Relaxed structures from a DFT study of interstitial N at the Lomer edge dislocation in C (Fd-3m)

They can include metastable forms and reference structures, such as a clean host or a free molecule. Learned potentials proposed many of the starting structures, and made any amorphous part.

The defect in the dipole's cell (C560N, charge -1), relaxed in r2SCAN:
561
Lattice="12.608 -12.6352 -1.2587 12.6073 12.6352 1.2585 0 0 10.0687" pbc="T T T"
C 12.624 -11.26 0.002
C 13.988 -10.376 0.001
C 11.491 -10.314 0.009
C 12.91 -7.661 0.001
C 15.441 -7.692 0.001
C 7.975 -7.567 0
C 10.438 -7.625 0.001
C 11.685 -6.754 0
C 14.184 -6.771 0.001
C 16.74 -6.792 0.002
C 6.721 -6.736 -0.001
C 9.222 -6.738 0
C 5.48 -4.232 -0.001
C 7.959 -4.231 0
C 10.392 -4.131 0
C 12.851 -4.071 0.001
C 15.382 -4.045 0.005
C 17.966 -4.019 0.018
C 20.603 -3.961 -0.011
C 6.72 -3.433 -0.001
C 4.311 -3.305 -0.001
C 9.129 -3.304 0
C 11.547 -3.19 0
C 14.041 -3.152 0.001
C 16.596 -3.108 0.005
C 19.216 -3.07 0.011
C 22.011 -3.055 -0.008
C 5.923 -0.848 -0.001
C 7.521 -0.847 -0.001
C 1 -0.464 0
C 3.502 -0.544 0
C 9.945 -0.544 -0.001
C 12.455 -0.472 0
C 14.985 -0.429 0
C 23.707 -0.395 0.005
C 17.593 -0.342 -0.006
C 21.239 -0.195 0.027
C 19.268 -2.091 1.233
C 20.963 -1.14 1.24
C 12.479 -12.151 1.259
C 14.07 -9.481 1.259
C 11.574 -9.427 1.262
C 12.872 -8.555 1.261
C 15.411 -8.603 1.259
C 10.406 -8.492 1.261
C 6.72 -5.901 1.258
C 9.22 -5.892 1.258
C 11.682 -5.872 1.259
C 14.18 -5.865 1.261
C 16.735 -5.869 1.266
C 19.316 -5.85 1.259
C 5.468 -5.068 1.258
C 7.972 -5.066 1.258
C 10.43 -5.001 1.258
C 12.899 -4.967 1.259
C 15.427 -4.955 1.262
C 18 -4.93 1.266
C 6.721 -2.625 1.258
C 4.378 -2.439 1.258
C 9.065 -2.437 1.258
C 11.46 -2.296 1.258
C 13.965 -2.255 1.259
C 16.558 -2.194 1.259
C 22.096 -2.165 1.255
C 5.637 -1.675 1.258
C 7.806 -1.675 1.258
C 3.319 -1.433 1.258
C 10.125 -1.432 1.258
C 12.597 -1.36 1.259
C 15.128 -1.313 1.259
C 23.546 -1.292 1.258
C 17.763 -1.208 1.253
C 5.171 1.19 1.258
C 8.275 1.191 1.258
C 2.542 1.314 1.259
C 10.908 1.312 1.258
C 13.444 1.361 1.258
C 15.923 1.427 1.256
C 22.781 1.474 1.271
C 18.255 1.658 1.251
C 20.436 1.691 1.259
C 6.721 2.075 1.258
C 3.977 2.185 1.258
C 9.466 2.187 1.258
C 12.07 2.256 1.258
C 14.584 2.295 1.258
C 16.992 2.426 1.256
C 21.695 2.457 1.264
C 19.336 2.622 1.257
C 5.421 4.902 1.259
C 8.012 4.908 1.258
C 10.602 4.952 1.258
C 13.142 4.969 1.257
C 15.618 4.998 1.257
C 18.077 5.063 1.257
C 6.713 5.846 1.259
C 9.293 5.861 1.257
C 11.859 5.869 1.257
C 14.366 5.874 1.257
C 16.829 5.891 1.258
C 15.654 8.502 1.258
C 10.632 8.616 1.256
C 13.187 8.568 1.258
C 14.498 9.447 1.258
C 11.995 9.498 1.257
C 12.619 -11.264 2.517
C 13.986 -10.377 2.517
C 11.483 -10.321 2.517
C 12.911 -7.66 2.517
C 15.442 -7.692 2.519
C 7.974 -7.567 2.517
C 10.438 -7.624 2.517
C 11.686 -6.753 2.517
C 14.185 -6.771 2.518
C 16.74 -6.791 2.52
C 6.721 -6.736 2.517
C 9.222 -6.738 2.517
C 5.48 -4.232 2.517
C 7.96 -4.231 2.517
C 10.394 -4.131 2.517
C 12.858 -4.07 2.517
C 15.399 -4.038 2.518
C 17.998 -3.981 2.518
C 20.632 -3.959 2.511
C 6.72 -3.433 2.517
C 4.31 -3.305 2.517
C 9.131 -3.303 2.517
C 11.552 -3.189 2.517
C 14.054 -3.15 2.517
C 16.633 -3.095 2.518
C 22.012 -3.075 2.513
C 19.313 -2.994 2.51
C 5.923 -0.848 2.517
C 7.521 -0.847 2.517
C 0.992 -0.467 2.517
C 3.5 -0.545 2.517
C 9.946 -0.544 2.517
C 12.459 -0.472 2.517
C 14.995 -0.427 2.517
C 23.679 -0.41 2.518
C 17.608 -0.322 2.513
C 21.077 -0.298 2.514
C 5.002 0.312 2.517
C 8.443 0.313 2.517
C 2.399 0.428 2.517
C 11.049 0.427 2.517
C 13.584 0.474 2.517
C 16.103 0.541 2.516
C 22.586 0.572 2.521
C 18.541 0.838 2.513
C 20.148 0.853 2.514
C 6.721 3 2.517
C 4.042 3.089 2.517
C 9.4 3.093 2.517
C 11.985 3.152 2.516
C 14.494 3.189 2.516
C 16.921 3.296 2.515
C 21.751 3.316 2.519
C 19.332 3.431 2.516
C 5.407 3.97 2.517
C 8.032 3.975 2.517
C 10.636 4.038 2.516
C 13.185 4.072 2.516
C 15.655 4.127 2.516
C 18.09 4.227 2.516
C 20.572 4.234 2.517
C 16.828 6.739 2.516
C 9.291 6.792 2.515
C 11.858 6.778 2.515
C 14.365 6.759 2.516
C 15.617 7.631 2.516
C 8.004 7.741 2.512
C 10.601 7.699 2.514
C 13.144 7.67 2.516
C 14.59 10.34 2.517
C 12.086 10.391 2.517
C 13.459 11.281 2.517
C 12.479 -12.151 3.774
C 14.07 -9.482 3.774
C 11.573 -9.428 3.772
C 12.872 -8.556 3.773
C 15.41 -8.604 3.775
C 10.406 -8.492 3.773
C 6.72 -5.901 3.775
C 9.22 -5.892 3.775
C 11.683 -5.872 3.775
C 14.184 -5.863 3.775
C 16.742 -5.859 3.775
C 19.322 -5.844 3.775
C 5.468 -5.068 3.775
C 7.973 -5.066 3.775
C 10.431 -5 3.775
C 12.902 -4.966 3.775
C 15.434 -4.95 3.775
C 18.021 -4.909 3.775
C 6.721 -2.625 3.775
C 4.377 -2.439 3.775
C 9.065 -2.437 3.775
C 11.463 -2.296 3.775
C 13.971 -2.254 3.775
C 16.572 -2.19 3.775
C 22.081 -2.175 3.775
C 19.311 -2.074 3.775
C 5.636 -1.675 3.775
C 7.806 -1.674 3.775
C 3.318 -1.433 3.775
C 10.127 -1.432 3.775
C 12.6 -1.359 3.775
C 15.134 -1.311 3.775
C 23.532 -1.297 3.775
C 17.772 -1.196 3.775
C 20.903 -1.174 3.775
C 5.17 1.19 3.775
C 8.275 1.191 3.775
C 2.54 1.313 3.775
C 10.909 1.312 3.775
C 13.445 1.361 3.775
C 15.923 1.428 3.775
C 22.758 1.452 3.775
C 18.252 1.665 3.775
C 20.426 1.678 3.775
C 6.722 2.075 3.775
C 3.977 2.185 3.775
C 9.467 2.188 3.775
C 12.07 2.257 3.775
C 14.584 2.296 3.775
C 16.989 2.43 3.775
C 21.686 2.448 3.775
C 19.334 2.621 3.775
C 5.422 4.903 3.776
C 8.013 4.909 3.775
C 10.602 4.952 3.775
C 13.142 4.969 3.775
C 15.617 4.999 3.775
C 18.076 5.063 3.775
C 6.716 5.849 3.776
C 9.294 5.861 3.774
C 11.859 5.868 3.775
C 14.366 5.875 3.775
C 16.829 5.891 3.775
C 15.653 8.502 3.775
C 10.638 8.611 3.774
C 13.187 8.567 3.775
C 14.496 9.446 3.775
C 11.992 9.493 3.775
C 12.624 -11.261 5.031
C 13.988 -10.376 5.032
C 11.49 -10.314 5.024
C 12.91 -7.662 5.032
C 15.441 -7.692 5.031
C 7.975 -7.567 5.033
C 10.438 -7.625 5.032
C 11.685 -6.754 5.033
C 14.184 -6.772 5.032
C 16.74 -6.791 5.031
C 6.721 -6.736 5.034
C 9.222 -6.738 5.033
C 5.48 -4.232 5.034
C 7.96 -4.231 5.034
C 10.394 -4.131 5.033
C 12.858 -4.07 5.033
C 15.399 -4.038 5.032
C 17.998 -3.981 5.032
C 20.632 -3.959 5.039
C 6.72 -3.433 5.034
C 4.31 -3.305 5.034
C 9.131 -3.303 5.034
C 11.552 -3.189 5.033
C 14.054 -3.15 5.033
C 16.633 -3.096 5.032
C 22.012 -3.075 5.037
C 19.313 -2.994 5.04
C 5.923 -0.848 5.034
C 7.521 -0.847 5.034
C 0.991 -0.467 5.033
C 3.5 -0.545 5.034
C 9.946 -0.544 5.034
C 12.459 -0.472 5.033
C 14.995 -0.427 5.033
C 23.679 -0.41 5.032
C 17.608 -0.322 5.037
C 21.077 -0.298 5.036
C 5.002 0.312 5.034
C 8.443 0.313 5.034
C 2.399 0.428 5.033
C 11.049 0.427 5.034
C 13.584 0.474 5.033
C 16.103 0.541 5.034
C 22.586 0.572 5.029
C 18.541 0.838 5.037
C 20.148 0.853 5.036
C 6.721 3 5.034
C 4.042 3.089 5.034
C 9.4 3.093 5.034
C 11.985 3.152 5.034
C 14.494 3.189 5.034
C 16.921 3.296 5.035
C 21.751 3.316 5.031
C 19.332 3.431 5.034
C 5.407 3.97 5.034
C 8.032 3.975 5.034
C 10.637 4.039 5.034
C 13.185 4.072 5.034
C 15.655 4.127 5.034
C 18.09 4.227 5.034
C 20.572 4.233 5.033
C 16.828 6.739 5.034
C 9.293 6.791 5.034
C 11.859 6.777 5.034
C 14.366 6.758 5.034
C 15.617 7.631 5.034
C 8.009 7.742 5.034
C 10.604 7.697 5.034
C 13.144 7.67 5.034
C 14.588 10.339 5.034
C 12.079 10.388 5.034
C 13.454 11.28 5.034
C 12.487 -12.15 6.29
C 14.07 -9.481 6.291
C 11.574 -9.428 6.29
C 12.872 -8.556 6.291
C 15.41 -8.603 6.291
C 10.407 -8.492 6.291
C 6.721 -5.901 6.292
C 9.22 -5.892 6.292
C 11.682 -5.873 6.291
C 14.18 -5.866 6.289
C 16.735 -5.869 6.284
C 19.316 -5.85 6.291
C 5.468 -5.068 6.292
C 7.972 -5.067 6.292
C 10.43 -5.001 6.292
C 12.899 -4.967 6.291
C 15.427 -4.955 6.288
C 18 -4.93 6.284
C 6.721 -2.625 6.292
C 4.378 -2.439 6.292
C 9.065 -2.437 6.292
C 11.46 -2.296 6.292
C 13.965 -2.255 6.291
C 16.558 -2.195 6.291
C 22.095 -2.165 6.295
C 19.268 -2.091 6.317
C 5.637 -1.675 6.292
C 7.806 -1.675 6.292
C 3.319 -1.433 6.292
C 10.126 -1.432 6.292
C 12.597 -1.36 6.291
C 15.128 -1.314 6.291
C 23.546 -1.292 6.292
C 17.763 -1.208 6.297
C 20.963 -1.14 6.31
C 5.171 1.19 6.292
C 8.275 1.191 6.292
C 2.541 1.314 6.292
C 10.909 1.312 6.292
C 13.444 1.361 6.292
C 15.923 1.427 6.294
C 22.781 1.474 6.279
C 18.255 1.658 6.299
C 20.436 1.691 6.291
C 6.722 2.075 6.292
C 3.977 2.185 6.292
C 9.467 2.187 6.292
C 12.07 2.256 6.292
C 14.584 2.295 6.292
C 16.992 2.426 6.295
C 21.694 2.457 6.286
C 19.336 2.622 6.293
C 5.422 4.903 6.291
C 8.013 4.909 6.292
C 10.602 4.952 6.293
C 13.142 4.969 6.293
C 15.618 4.998 6.293
C 18.077 5.062 6.293
C 6.716 5.849 6.292
C 9.294 5.861 6.293
C 11.859 5.868 6.293
C 14.366 5.874 6.293
C 16.829 5.891 6.293
C 15.653 8.502 6.292
C 10.637 8.611 6.293
C 13.187 8.567 6.292
C 14.496 9.446 6.292
C 11.992 9.493 6.293
C 15.441 -7.692 7.55
C 14.184 -6.772 7.55
C 16.739 -6.792 7.549
C 12.851 -4.072 7.549
C 15.382 -4.046 7.545
C 17.966 -4.019 7.532
C 14.041 -3.152 7.549
C 16.596 -3.108 7.545
C 19.216 -3.07 7.539
C 1 -0.464 7.55
C 23.707 -0.395 7.545
C 21.239 -0.196 7.523
C 22.623 0.605 7.523
C 20.187 0.866 7.545
C 21.754 3.317 7.549
C 12.626 -11.26 7.551
C 13.988 -10.376 7.551
C 11.49 -10.316 7.551
C 12.91 -7.662 7.55
C 7.976 -7.567 7.551
C 10.439 -7.625 7.551
C 11.685 -6.754 7.55
C 6.722 -6.737 7.551
C 9.222 -6.738 7.551
C 5.48 -4.232 7.551
C 7.96 -4.231 7.551
C 10.392 -4.132 7.55
C 20.602 -3.961 7.561
C 6.72 -3.433 7.551
C 4.311 -3.305 7.551
C 9.129 -3.304 7.551
C 11.547 -3.19 7.55
C 22.011 -3.055 7.558
C 5.923 -0.848 7.551
C 7.521 -0.847 7.551
C 3.503 -0.544 7.551
C 9.945 -0.544 7.551
C 12.455 -0.472 7.55
C 14.985 -0.429 7.55
C 17.593 -0.342 7.556
C 5.002 0.312 7.551
C 8.443 0.313 7.551
C 2.401 0.428 7.55
C 11.048 0.427 7.551
C 13.583 0.472 7.55
C 16.101 0.535 7.55
C 18.56 0.812 7.554
C 6.721 3 7.551
C 4.043 3.089 7.55
C 9.4 3.092 7.551
C 11.986 3.151 7.551
C 14.495 3.188 7.551
C 16.924 3.292 7.553
C 19.334 3.43 7.552
C 5.406 3.97 7.55
C 8.032 3.974 7.551
C 10.637 4.038 7.551
C 13.185 4.071 7.551
C 15.657 4.125 7.552
C 18.092 4.226 7.551
C 20.574 4.233 7.55
C 16.828 6.739 7.551
C 9.291 6.792 7.553
C 11.858 6.778 7.552
C 14.365 6.759 7.551
C 15.617 7.631 7.551
C 8.004 7.741 7.556
C 10.601 7.699 7.553
C 13.144 7.67 7.551
C 14.59 10.34 7.55
C 12.086 10.391 7.55
C 13.459 11.281 7.55
C 12.487 -12.15 8.812
C 14.071 -9.481 8.81
C 11.574 -9.427 8.812
C 12.872 -8.556 8.811
C 15.41 -8.603 8.81
C 10.407 -8.491 8.811
C 6.72 -5.901 8.809
C 9.22 -5.892 8.81
C 11.681 -5.873 8.81
C 14.179 -5.866 8.809
C 16.734 -5.868 8.809
C 19.313 -5.853 8.809
C 5.468 -5.068 8.809
C 7.972 -5.067 8.809
C 10.43 -5.001 8.81
C 12.898 -4.967 8.809
C 15.426 -4.954 8.809
C 18 -4.932 8.809
C 6.721 -2.625 8.809
C 4.379 -2.439 8.809
C 9.063 -2.438 8.809
C 11.454 -2.296 8.809
C 13.941 -2.255 8.809
C 16.469 -2.2 8.809
C 19.011 -2.188 8.809
C 22.147 -2.133 8.809
C 5.637 -1.675 8.809
C 7.806 -1.675 8.809
C 3.321 -1.432 8.809
C 10.123 -1.433 8.809
C 12.588 -1.362 8.809
C 15.097 -1.324 8.809
C 17.635 -1.272 8.809
C 23.565 -1.288 8.809
N 19.778 -1.124 8.809
C 21.125 -1.004 8.809
C 5.171 1.19 8.809
C 8.275 1.191 8.809
C 2.542 1.314 8.809
C 10.909 1.312 8.809
C 13.445 1.36 8.809
C 15.926 1.423 8.809
C 22.782 1.474 8.809
C 18.268 1.647 8.809
C 20.441 1.689 8.809
C 6.721 2.075 8.809
C 3.977 2.185 8.809
C 9.466 2.187 8.809
C 12.071 2.256 8.81
C 14.586 2.294 8.809
C 16.998 2.418 8.809
C 21.697 2.456 8.809
C 19.34 2.619 8.809
C 5.421 4.902 8.809
C 8.012 4.908 8.809
C 10.602 4.952 8.81
C 13.142 4.969 8.81
C 15.618 4.998 8.809
C 18.077 5.062 8.809
C 6.713 5.846 8.809
C 9.293 5.861 8.81
C 11.859 5.868 8.81
C 14.366 5.874 8.81
C 16.829 5.891 8.809
C 15.654 8.502 8.809
C 10.632 8.616 8.811
C 13.187 8.568 8.809
C 14.498 9.447 8.809
C 11.995 9.498 8.81
C 5.002 0.312 10.068
C 8.443 0.313 10.068
C 2.402 0.429 10.069
C 11.048 0.427 10.068
C 13.583 0.472 10.069
C 16.101 0.535 10.069
C 22.623 0.605 10.096
C 18.56 0.812 10.065
C 20.187 0.866 10.074
C 6.72 2.999 10.068
C 4.042 3.089 10.068
C 9.4 3.092 10.068
C 11.986 3.151 10.068
C 14.495 3.188 10.068
C 16.924 3.292 10.066
C 21.754 3.317 10.07
C 19.334 3.43 10.067
C 5.406 3.97 10.068
C 8.031 3.974 10.068
C 10.636 4.038 10.068
C 13.185 4.071 10.068
C 15.657 4.125 10.067
C 18.092 4.226 10.067
C 20.574 4.233 10.068
C 16.828 6.739 10.068
C 9.289 6.792 10.068
C 11.857 6.779 10.068
C 14.365 6.759 10.068
C 15.617 7.631 10.068
C 7.998 7.737 10.068
C 10.599 7.701 10.068
C 13.143 7.671 10.068
C 14.595 10.341 10.068
C 12.101 10.398 10.068
C 13.466 11.282 10.068
